Simulation summary

We ran PBEsol+DMFT on a (100) film of CoSe2 (about 9 Å thick, with Te for the outermost Se) and found that its maximum dynamically screened moment of a d shell in the paramagnetic state is 0.316 Bohr magnetons, its maximum equal-time d-shell moment is 1.393 Bohr magnetons and its quasiparticle mass enhancement is 1.560.

When V_Cs⁰ (next to 2 Br and 4 Cl) in Cs₄Cl₃Br in Pm3̄m, No. 221 (32-atom cell, from the pure elements) is calculated with LDA (remark: doubtful: it includes the strain energy of another functional's geometry), the defect formation enthalpy ΔH_f is 5.7 eV.

We ran SOGGA11 on Ge_Pt in moncheite (platinum ditelluride) (1 in 9) (remark: doubtful: it relaxed to a cell whose proportions differ from the given one's by over 8%) and found that its substitution energy is 1.1 eV.

When a CsCrSe₂(112̄0) slab in R3̄m, No. 166 (7.7 Å film) is calculated with r2SCAN, the average nearest-neighbour interatomic distance is 2.744 Å, the extent of the slab's atomic coordinates along the surface normal is 7.237 Å and the closest atom–atom distance is 2.411 Å.